Computed values

When an F atom (bonded to Si of the surface) of reacted NF3 (split into FN (on Ge and Si), F (on Si) and F (on Ge)) on dimerized (100) surface of Si0.5Ge0.5 with (2×1) periodicity and one chlorine atom adsorbed on each dimer atom (adsorbed at an areal density of 0.82/nm²) is calculated with r²SCAN+rVV10 (remark: one random arrangement of the alloy; other products may be lower), the r(F_ads–Si_surf) is 1.63 Å and the height relative to the topmost heavy atom of the surface before adsorption is -2.3 Å.
We ran r²SCAN+rVV10 on a surface F atom (bonded to Si, and to Al of the adsorbate; 0.1 Å above the adsorbate-free surface's top heavy atom) beside reacted AlEt3 (split into C4H10AlF (with F from the slab, on F) and C2H5 (on Si)) on β-Si3N4(0001) with 6.0 F and 6.0 NH per nm² (coverage 0.67 per nm²) (remark: other products may be lower) and found that its interatomic distance between bonded F and Si atoms is 1.66 Å and its r(F_surf–Al_ads) is 2.05 Å.